DFT results

According to DD-RSH-CAM, a Sr-on-Al substitution (SrAl) in CuAu-ordered Ga0.5Al0.5As (P-4m2, #115) (an ordered alloy) has a nearest-neighbour Sr–As distance, charge state +1 of 2.92 Å, a distance of the Sr atom from the lattice site, charge +1 of 0.84 Å, a nearest-neighbour Sr–As distance, charge state 0 of 2.83 Å, a distance of the Sr atom from the lattice site, charge 0 of 0.71 Å, a nearest-neighbour Sr–As distance, charge state -1 of 2.88 Å and a distance of the Sr atom from the lattice site, charge -1 of 0.61 Å.